Simulation summary

At the ωB97M-V/SMD//B3LYP-D4 level, W–O bond cleavage in WO2(OH)-OWO2OH (a cluster model of WO3) by H2PO4⁻ in aqueous solution (3 further explicit waters, etchant at 1 mol/L, a path on which the metal first binds the new group) (remark: this method missed its lab check; the change with temperature is unreliable; the metal has fewer neighbors than in many solids, so may react far more easily than its film; the metal may hold too few waters; ωB97M-V's barriers on metals are below measured ones; forms with a further bridge, which can be much lower, were left out) shows a largest free energy barrier at 80 °C measured from the reactants or any preceding minimum of 36.6 kJ mol⁻¹, a log10 of the per-bond transition state theory rate in s⁻¹ at 80 °C in 1 M etchant of 7.5, a largest free energy barrier at 160 °C measured from the reactants or any preceding minimum of 36.6 kJ mol⁻¹ and a log10 of the per-bond transition state theory rate in s⁻¹ at 160 °C in 1 M etchant of 8.5.
At the ωB97M-V/SMD//B3LYP-D4 level, the reaction of the silicon oxynitride model cluster Si(OH)3-OSi(NH2)3 with aqueous HF2⁻ to break the Si–O bond (3 further explicit waters, etchant at 1 mol/L, associative path) (remark: this method missed its lab check; the change with temperature is unreliable) shows a largest free energy barrier at 80 °C measured from the reactants or any preceding minimum of 42.4 kJ mol⁻¹ and a log10 of the per-bond transition state theory rate in s⁻¹ at 80 °C in 1 M etchant of 6.6.
According to ωB97M-V/SMD//B3LYP-D4, Sn–O bond cleavage in Sn(OH)F2-OSn(OH)3 (a cluster model of SnO2) by HF2⁻ in aqueous solution (3 further explicit waters, etchant at 1 mol/L, a path on which the metal first binds the new group) (remark: this method missed its lab check; the change with temperature is unreliable; the metal has fewer neighbors than in many solids, so may react far more easily than its film; the metal may hold too few waters; ωB97M-V's barriers on metals are below measured ones; forms with a further bridge, which can be much lower, were left out) has a largest free energy barrier at 80 °C measured from the reactants or any preceding minimum of 78.7 kJ mol⁻¹ and a log10 of the per-bond transition state theory rate in s⁻¹ at 80 °C in 1 M etchant of 1.2.
According to ωB97M-V/SMD//B3LYP-D4, acidic Al–O hydrolysis (cluster: AlCl2(H2O)-OAl(OH)2(H2O), model for: Al2O3, etchant: aq. H3O⁺) (3 further explicit waters, etchant at 1 mol/L, hydrolysis) (remark: this method missed its lab check; the change with temperature is unreliable; the metal has fewer neighbors than in many solids, so may react far more easily than its film; the metal may hold too few waters; ωB97M-V's barriers on metals are below measured ones; forms with a further bridge, which can be much lower, were left out) has a largest free energy barrier at 80 °C measured from the reactants or any preceding minimum of 31.2 kJ mol⁻¹, a log10 of the per-bond transition state theory rate in s⁻¹ at 80 °C in 1 M etchant of 8.2, a largest free energy barrier at 160 °C measured from the reactants or any preceding minimum of 30.4 kJ mol⁻¹ and a log10 of the per-bond transition state theory rate in s⁻¹ at 160 °C in 1 M etchant of 9.3.